Q: What does DFT-HSE06 give for SrYCuS<sub>3</sub> [Cmcm, #63]?
A: The computed direct band gap is 2.503 eV.

Q: What does r2SCAN+D3(BJ) give for BaMgPH [P6<sub>3</sub>mc, #186] (-3% biaxial strain in (0001), no Poisson relaxation)?
A: The computed direct band gap is 1.758 eV.

Q: What does DFT-HSE06 give for Lu<sub>2</sub>S<sub>2</sub>Te [Immm, #71]?
A: The computed direct band gap is 2.950 eV.

Q: What does DFT-HSE06 give for ordered GaP<sub>0.5</sub>Sb<sub>0.5</sub> [R3m, #160]?
A: The computed direct band gap is 0.283 eV.

Q: What does DFT-HSE06 give for ordered ZnS<sub>0.25</sub>Se<sub>0.75</sub> [P-4m2, #115]?
A: The computed direct band gap is 2.594 eV.

Task: estimate the GW (G0W0 from r2SCAN) result for MgHg2ZnTe4 [P3m1] (+3.38% shear strain between [11-20] and [0001]).
Answer: computed direct band gap 0.836 eV

Task: estimate the DFT-HSE06 result for BaSr<sub>2</sub>ZnSi<sub>2</sub>O<sub>8</sub> [P-3m1, #164] (-2.25% isotropic strain within the (11-20) plane).
Answer: computed direct band gap 6.692 eV

Task: estimate the DD-RSH-CAM result for Ca<sub>3</sub>BrCl<sub>5</sub> [Amm2, #38].
Answer: computed direct band gap 7.915 eV